Na2CrZr2S6 in C2/m, no. 12 / DFT (r2SCAN) / computed VBM–CBM gap: 0.0 eV
Na2CeSn3Se6 in C2/m, no. 12 / r2SCAN+rVV10 / 5d-projected electron count per Ce site in the occupied bands: 2.1 / 4f-projected electron count per Ce site in the occupied bands: 1.1 / occupied Ce 4f band center relative to the valence band maximum: -0.97 eV / 5s-projected electron count per Sn site in the occupied bands: 1.9 / occupied Sn 5s band center relative to the valence band maximum: -5.55 eV / 5p-projected electron count per Sn site in the occupied bands: 1.7
C12H19NO6 in P21, no. 4 / r2SCAN+rVV10 / 2p-projected electron count per N site in the occupied bands: 3.7 / occupied N 2p band center relative to the valence band maximum: -4.18 eV
ZnTiSiO5 in Cc, no. 9 / DFT (r2SCAN) / average electron effective mass: 2.70 m_e
YAg2Cl5 in C2/c / r2SCAN+rVV10 / average Bader charge of Ag: 0.63 e / average Bader charge of Y: 2.19 e / average Bader charge of Cl: -0.69 e
C18H34MnN4O14 in P-1, no. 2 / r2SCAN+rVV10 / ΔHf: -0.6 eV per atom
Ca2Sc2Sb2P in I4/mmm, no. 139, 121Sb Mössbauer spectrum / r2SCAN+rVV10 / Sb Mössbauer isomer shift with respect to InSb: 1.38 mm/s / quadrupole coupling eQV_zz at the Sb site: 2.79 mm/s / electric field gradient (EFG) Vzz at antimony nuclei: -6.37 ×10²¹ V/m² / ηQ(Sb): 0.00
CeCo5P3 in Pnma, no. 62 / DFT (r2SCAN) / hull distance: 0.0 meV atom⁻¹ / E_coh: 4.94 eV per atom / ρ: 7.86 g cm⁻³
TaMoPt6 in Pmm2 / DFT (r2SCAN) / CIE L*: 81 / redness (a*): 1 / b* value: -2 / CIE 1976 a,b chroma: 3
SrIn2I8 in C2/m / r2SCAN+rVV10 / magnitude of e²qQ/h at the In site: 94.3 MHz / highest NQR transition frequency for In: 15.3 MHz
Co7Pd in Fm-3m, no. 225 / DFT (r2SCAN) / ΔHf: 0.1 eV per atom
Nb4Al2C in Fd-3m / DFT (r2SCAN) / N_4d(EF) of Nb in states/(eV·Nb atom): 0.43 / N_3p(EF) of Al in states/(eV·Al atom): 0.062 / N_2p(EF) of C in states/(eV·C atom): 0.072